Simulation summary

We ran r²SCAN on TiNbMoCu in Pmmm, #47 (periodic 2/2 multilayer) and found that its mean distance from Nb to its 14 nearest neighbours is 2.922 Å.